Simulation summary

- Si(110) with a monolayer of H (one on each outermost Si atom), etch step (*Si)(*SiH)2Si(OH) + H2O(g) + H2O(g) → (*SiH)2Si(OH)2 + *SiH + H2O(g) (H2O breaking the Si-Si back bond, with a second H2O as the proton's relay), 1.25 nm² surface cell: r²SCAN+rVV10 (remark: not checked against measurements) pre-reaction coadsorption energy of the two molecules (negative values indicate binding) -0.86 eV, reaction energy from separated reactants to separated products -0.53 eV, energy change on forming the adsorbed products from the separated reactants -1.01 eV, desorption energy E$_{des}$ of the volatile product 0.48 eV
- β-Si3N4(0001) with 6.0 NH2 and 6.0 NH per nm², reaction N-BCl2* + NH3 + NH3 → N-BCl(NH2)* + NH3·HCl (co-reactant's ligand exchange; following N-H* + BCl3 → N-BCl2* + HCl; the grafted B is bonded to one NH of the surface), 1.50 nm² cell: r²SCAN+rVV10 (remark: not checked against measurements) joint adsorption energy of the two molecules in the pre-reaction state, bound if negative -1.39 eV, pre-desorption reaction energy, from separated reactants to adsorbed products -1.55 eV
- hydroxylated α-cristobalite SiO$_2$(101) with 4.9 single silanols per nm², reaction O-Ru(C5H5)* + H2O + H2O → O-Ru(OH)* + CpH + H2O (co-reactant's ligand exchange; following O-H* + RuCp2 → O-Ru(C5H5)* + CpH; the grafted Ru is bonded to one O and one OH of the surface), 1.63 nm² surface cell: rev-vdW-DF2//r²SCAN+rVV10 (remark: not checked against measurements) joint adsorption energy of the two molecules in the pre-reaction state, bound if negative -1.55 eV, reaction energy from separated reactants to separated products 2.88 eV, reaction energy at the most stable site found, from separated reactants to separated products 2.71 eV
- Si$_{0.5}$Ge$_{0.5}$(100) 2×1 with a single H bonded to each dimer atom, etch step (*Ge)2SiF2 + HF(g) + H2O(g) → (*Ge)SiF3 + *GeH + H2O(g) (HF breaking the Si-Ge back bond, with H2O as the proton's relay; once the site has reacted with 1 HF), four-coordinate silicon site, initial bond distances 1.60 and 1.60 Å to fluorine, 2.37 and 2.37 Å to germanium, 1.22 nm² cell: RPBE//r²SCAN+rVV10 (remark: not checked against measurements; one random arrangement of the alloy) ΔE$_{co}$-ads of the two molecules prior to reaction (negative means binding) -0.11 eV, reaction energy from the separated reactants to the separated products -0.64 eV, energy of the adsorbed product state with respect to the separated reactants -0.41 eV, ΔE$_{des}$ of the gaseous product -0.23 eV
- 4H-SiC(0001) slab whose top-layer Si atoms are each capped with a single H, etch step (*C)3SiH + HF(g) + H2O(g) → (*C)3SiF + H2(g) + H2O(g) (HF replacing H, with H2O as the proton's relay), 0.98 nm² surface cell: HSE06-D3(BJ)//r²SCAN+rVV10 with a ωB97M-V cluster correction (remark: not checked against measurements; on the hexagonally stacked one of this polytype's two terraces) pre-reaction coadsorption energy of the two molecules (negative values indicate binding) -0.61 eV, reaction energy from separated reactants to separated products -1.29 eV, energy change on forming the adsorbed products from the separated reactants -1.54 eV, E$_{des}$ (both gaseous products together) 0.25 eV